Simulation summary

r2SCAN gives WCu5 [P6322, hexagonal] a density of states within about 0.4 eV of the Fermi energy of 0.609 states/eV per atom. PBEsol predicts that Ti2BiAlO6 [P4/mmm, tetragonal] (pressurized to 10 GPa) has a density of states within about 0.2 eV of the Fermi energy of 0.130 states/eV per atom. PBE predicts that ordered W0.5Mo0.5O3 [Amm2, orthorhombic] (uniaxial strain ε = +1.5% along [010]) has a min. optical phonon freq. at Γ (imag. as negative) of 84.82 cm⁻¹, an orientationally averaged electronic relative permittivity ε_r,∞ of 5.550 and a directionally averaged long-wavelength refractive index of 2.356. PBEsol predicts that ordered Ge0.5Si0.5O2 [Cmmm, orthorhombic] (uniaxial strain ε = +2.4% along [001]) has an E_strain of 7.141 meV per atom and a uniaxial tensile stress (negative in compression) of 11.09 GPa.